{"compound": "triclinic AgBi3S6", "space_group": "P-1", "system": "-0.8% strain applied along the [010] axis", "method": "DFT-r2SCAN", "remark": "without LO-TO splitting", "ω_max(Γ) [1/cm]": 329}
{"compound": "Ta4GeSiN2", "space_group": "P-6m2", "method": "DFT-PBEsol", "remark": "without LO-TO splitting", "ω_max(Γ) [1/cm]": 537}
{"compound": "tetragonal Ba5In", "space_group": "P4/mmm", "system": "-1.2% equibiaxial strain in (100)", "method": "HSE12", "remark": "without LO-TO splitting", "ω_max(Γ) [1/cm]": 82}
{"compound": "cubic InMgPdRu", "space_group": "F-43m", "system": "-2.4% biaxial (111) strain at constant perpendicular cell length", "method": "DFT-PBEsol", "remark": "without LO-TO splitting", "ω_max(Γ) [1/cm]": 310}
{"compound": "orthorhombic AgCs4Cu3", "space_group": "Pmm2", "system": "+1% equibiaxial strain in (001)", "method": "PET-OMat-S (machine-learned potential)", "remark": "without LO-TO splitting", "ω_max(Γ) [1/cm]": 177}
{"compound": "monoclinic As3Ga3InN", "space_group": "Pm", "method": "PET-OMat-S (machine-learned potential)", "remark": "without LO-TO splitting", "ω_max(Γ) [1/cm]": 519}
{"compound": "scheelite-type GeHfO4", "method": "DFT-r2SCAN", "remark": "without LO-TO splitting", "ω_max(Γ) [1/cm]": 800}
{"compound": "tetragonal HgIn2Se4", "space_group": "P-42m", "method": "DFT-HSE06", "remark": "without LO-TO splitting", "ω_max(Γ) [1/cm]": 210}
{"compound": "monoclinic S4Te3Y4", "space_group": "C2/m", "method": "DFT (LDA)", "remark": "without LO-TO splitting", "ω_max(Γ) [1/cm]": 336}
{"compound": "monoclinic ordered In0.25Al0.75P", "space_group": "Pm", "method": "DFT-PBEsol", "remark": "without LO-TO splitting", "ω_max(Γ) [1/cm]": 440}
{"compound": "rhombohedral AlGaSb5Y3", "space_group": "R3m", "method": "PET-OMAD-S (machine-learned potential)", "remark": "without LO-TO splitting", "ω_max(Γ) [1/cm]": 297}
{"compound": "trigonal HfO6Sn2", "space_group": "P-31m", "system": "[0001] axis strained by +2.4%, remaining dimensions unchanged", "method": "PET-MAD-S 1.6+D3(BJ) (machine-learned potential)", "remark": "without LO-TO splitting", "ω_max(Γ) [1/cm]": 715}